Calculated properties

When rhombohedral InGaAl₃P₅ (#160) (+3.6% equibiaxial strain in (0001), other strain components zero) is calculated with r2SCAN meta-GGA, the m_e* is 0.17 m0.

We ran PET-OMAD-S (machine-learned potential) on tetragonal NbRhAl₅ (#123) and found that its lowest zone-centre optic mode frequency (negative when imaginary) is 138.3 cm^-1.